- HgSiTe (space group No. 31): DFT (LDA) formation enthalpy 0.1 eV per atom